First-principles data

ωB97X-D3(BJ) gives the reactant complex of the gas-phase insertion TaH3Cp2 + SiH2 → TaH2(SiH3)Cp2 (total electron spin 0) a Ta-H distance (bond that the reaction breaks) of 1.86 Å, a Ta-H Mayer bond order (bond that the reaction breaks) of 0.50, a Ta-Si distance (bond that the reaction forms) of 3.25 Å, a Ta-Si Mayer bond order (bond that the reaction forms) of 0.43, a Si-H distance (bond that the reaction forms) of 1.67 Å and a Si-H Mayer bond order (bond that the reaction forms) of 0.40. PBEsol on HSE06 geometries predicts that interstitial F next to interstitial O in zinc-blende SiGe (F-43m) (an ordered alloy, charge 0, spin 1/2, about Cs symmetry, nucleus: O with 1 Si at 1.62 Å and 1 Ge at 1.86 Å, part of the defect, 2.61 Å from the atom with the most spin) (remark: this charge is never the stable one; sensitive to the k-mesh) has an isotropic ¹⁷O hyperfine coupling a of -34.0 MHz, an axial ¹⁷O hyperfine coupling b (A∥ = a + 2b) of -2.41 MHz, a quadrupole coupling eQVzz/h of ¹⁷O of -5.10 MHz and a net spin on the atom (in its Voronoi cell) of 0.027 electrons. HSE06 on r2SCAN geometries predicts that the O atom (of those within 4 Å) whose 1s level changes most at an O vacancy holding one H (charge -1; with two electrons trapped on metals) in amorphous InGaZnO_x (In/Ga/Zn molar ratio 1/3/2) (remark: such values missed their lab check; a learned potential made the glass; some sites may ionize in a larger cell; some sites aren't minima in HSE06; some sites include a lasting rearrangement of the glass; most sites are probably less stable than at charge +1) has a size of the quadrupole coupling C_Q of ¹⁷O (mean over 26 sites) of 4.36 MHz, a size of the quadrupole coupling C_Q of ¹⁷O (lowest of 26 sites) of 2.07 MHz, a size of the quadrupole coupling C_Q of ¹⁷O (highest of 26 sites) of 6.49 MHz, a scatter (1σ) of the size of the quadrupole coupling C_Q of ¹⁷O (over 26 sites) of 1.17 MHz, a size of the quadrupole coupling C_Q of ¹⁷O (mean over the 7 sites where it's bonded to 2 Ga and 1 Zn) of 5.07 MHz and a size of the quadrupole coupling C_Q of ¹⁷O (mean over the 3 sites where it's bonded to 1 Ga and 2 Zn) of 5.32 MHz. r2SCAN ΔSCF on r2SCAN+rVV10 geometries gives a surface Pt atom (bonded to H and 9 Pt; 0.1 Å above the adsorbate-free surface's top heavy atom; one of 2 alike) beside reacted dicobalt hexacarbonyl tert-butylacetylene (split into C12H9Co2O6 (on Pt) and H (on Pt)) on bare Pt(111) (coverage 0.94 per nm²) (remark: its lab check passed, but had no case like this; other products may be lower) a core-level Pt 4f7/2 binding energy (from the Fermi level, calibrated to one measured line) of 70.92 eV, a core-level Pt 4f7/2 binding-energy shift (relative to the substrate's own line) of -0.15 eV, an initial-state part of the Pt 4f7/2 shift (relative to the substrate's own line) of -0.35 eV and a final-state (screening) part of the Pt 4f7/2 shift (relative to the substrate's own line) of 0.20 eV.